Simulation summary

[LAK] trigonal PbSi2 (space group P3m1): DOS within ~0.2 eV of EF = 0.036 states/eV per atom
[PBEsol] trigonal Nb4CN3 (space group P-3m1), (11-20) biaxial strain, ε = -0.8%: DOS within ~0.2 eV of EF = 0.297 states/eV per atom, strain-induced change in total energy = 3.136 meV per atom, average in-plane stress (tensile positive) = -5.721 GPa
[PBEsol] monoclinic Ga3NPAs (space group Cm), (001) biaxial strain, ε = -1%: DOS within ~0.2 eV of EF = 0.022 states/eV per atom, strain-induced change in total energy = 1.993 meV per atom, average in-plane stress (tensile positive) = -1.799 GPa
[rSCAN] Ti (space group Fm-3m): DOS within ~0.2 eV of EF = 1.572 states/eV per atom, Fermi-surface average of vF = 3.514 10⁵ m/s
[r2SCAN] cubic Cu3Sb2 (space group Pn-3m): DOS within ~0.2 eV of EF = 0.576 states/eV per atom
[PBE] orthorhombic RuNbO4 (space group Cmmm): DOS within ~0.2 eV of EF = 0.678 states/eV per atom
[LDA] AgMo3 (space group Pm-3m): DOS within ~0.2 eV of EF = 0.597 states/eV per atom, Fermi-surface average of vF = 6.427 10⁵ m/s, G_Hill = 99.02 GPa, isotropic Young's modulus in the Voigt–Reuss–Hill (VRH) scheme = 263.7 GPa, second-order elastic constant C11 = 319.9 GPa, second-order elastic constant C12 = 230.9 GPa
[LDA] trigonal Ti2TaC3 (space group P-3m1): DOS within ~0.2 eV of EF = 0.261 states/eV per atom
[PBEsol] monoclinic InFe2P (space group P21), (100) biaxial strain, ε = -0.8%: DOS within ~0.2 eV of EF = 0.702 states/eV per atom, spin polarization near EF = -60.60 %, largest atomic spin magnetic moment = 1.438 Bohr magnetons, strain-induced change in total energy = 0.898 meV per atom, average in-plane stress (tensile positive) = -1.307 GPa
[r2SCAN+rVV10] tetragonal CdMg2Cu3Sb4 (space group P-42m): DOS within ~0.2 eV of EF = 0.372 states/eV per atom
[r2SCAN] trigonal Pd2Co5Ni (space group P3m1), (0001) biaxial strain, ε = +1.5%: DOS within ~0.2 eV of EF = 0.808 states/eV per atom, spin polarization near EF = -64.11 %, largest atomic spin magnetic moment = 2.036 Bohr magnetons
[RPBE] rhombohedral Cu6Au (space group R-3m), -1.5% strain applied along the [0001] axis: DOS within ~0.2 eV of EF = 0.301 states/eV per atom
[revPBE] B2 RuTi (space group Pm-3m): DOS within ~0.2 eV of EF = 0.254 states/eV per atom, Fermi-surface average of vF = 7.310 10⁵ m/s
[PBE+rVV10L] monoclinic Pt4GeSi3 (space group Pm): DOS within ~0.2 eV of EF = 0.231 states/eV per atom
[PBE] MoCoS2Se2, two-dimensional (2D) nanosheet, +3% in-plane uniaxial strain perpendicular to the shortest lattice vector, other dimensions fixed: DOS within ~0.2 eV of EF = 0.525 states/eV per atom, spin polarization near EF = 63.83 %, largest atomic spin magnetic moment = 0.791 Bohr magnetons, strain-induced change in total energy = 5.943 meV per atom, 2D uniaxial stress σ (positive in tension) = 2.102 N/m
[RPBE] HfZrNi2Si4 (space group Pm), +3% biaxial strain in the (001) plane, other dimensions held: DOS within ~0.2 eV of EF = 0.316 states/eV per atom
[r2SCAN] D019 Al3Y, (0001) biaxial strain, ε = -3.6% (remark: doubtful): DOS within ~0.2 eV of EF = 0.414 states/eV per atom, strain-induced change in total energy = 27.17 meV per atom
[PBE] monoclinic Pb2GeSi5 (space group Cm) (remark: doubtful): DOS within ~0.2 eV of EF = 0.117 states/eV per atom
[PBEsol] tetragonal Cu2Pt (space group I4/mmm): DOS within ~0.2 eV of EF = 0.363 states/eV per atom, Fermi-surface average of vF = 7.979 10⁵ m/s, direction-averaged Drude plasma frequency = 7.090 eV, ħω_p,ab = 7.331 eV, c-axis Drude plasma frequency = 6.583 eV, orientation-averaged ρλ product = 8.059 10⁻¹⁶ Ω m²
[PBE+D3(BJ)] hexagonal ReWS2Te2 (space group P-6m2): DOS within ~0.2 eV of EF = 0.335 states/eV per atom
[r2SCAN] tetragonal Pd3Pt3CoMn (space group P-4m2): DOS within ~0.2 eV of EF = 0.742 states/eV per atom, spin polarization near EF = -9.41 %, largest atomic spin magnetic moment = 4.089 Bohr magnetons
[revPBE] CoFe (space group Amm2): DOS within ~0.2 eV of EF = 0.835 states/eV per atom, spin polarization near EF = -59.58 %, largest atomic spin magnetic moment = 2.691 Bohr magnetons; vs measured: Fe0.5Co0.5 (alloy): ordered moment = 2.9 μB (for Fe, neutron diffraction)
[LDA] TiNbN2 (space group P-6m2), +3% uniaxial strain along [0001]: DOS within ~0.2 eV of EF = 0.430 states/eV per atom, Fermi-surface average of vF = 3.653 10⁵ m/s
[r2SCAN] tetragonal AlNb (space group P4/mmm): DOS within ~0.2 eV of EF = 0.504 states/eV per atom, Fermi-surface average of vF = 5.738 10⁵ m/s